compound  system  theory  remark  result
amorphous In-Ga-Zn oxide (In:Ga:Zn = 10:1:1)  O atom (bonded to 3 In and 1 Zn; 3.38 Å from the defect) at an O vacancy holding one H (charge +1; as H on metal; the missing O was bonded to 4 In; nearest metals In at 2.1 Å, In at 2.1 Å, In at 2.5 Å, In at 2.9 Å and Zn at 3.7 Å)  r2SCAN  such values missed their lab check; a learned potential made the glass  quadrupole coupling C_Q of ¹⁷O -1.67 MHz; field-gradient asymmetry η 0.67
amorphous In-Zn-O with In:Zn = 1:3  metal with a share of the trapped electrons at an O vacancy holding one H (charge -1; with two electrons trapped on metals)  r2SCAN ΔSCF  not checked against measurements; a learned potential made the glass; without the cell's charged background, about 0.2 eV higher per unit of positive charge; most sites may ionize in a larger cell; some sites aren't minima in HSE06; some sites include a lasting rearrangement of the glass; most sites are probably less stable than at charge +1  core-level In 3d binding-energy shift (relative to its element's mean in the defect-free film, mean over 21 sites where that is In) -0.42 eV; core-level In 3d binding-energy shift (relative to its element's mean in the defect-free film, lowest of 21 sites where that is In) -0.86 eV; core-level In 3d binding-energy shift (relative to its element's mean in the defect-free film, highest of 21 sites where that is In) -0.03 eV; core-level In 3d binding-energy shift (relative to its element's mean in the defect-free film, mean over the 3 sites where it's bonded to 3 O) -0.26 eV; core-level In 3d binding-energy shift (relative to its element's mean in the defect-free film, mean over the 11 sites where it's bonded to 4 O) -0.47 eV; core-level In 3d binding-energy shift (relative to its element's mean in the defect-free film, mean over the 3 sites where it's bonded to 5 O) -0.47 eV